Calculated properties

Crystal, Symmetry, Case, Method, Remark, Surface energy γ [J m-2]
ScAl3SiC4, #156, (01-11) surface plane, r2SCAN, may be polar, 1.92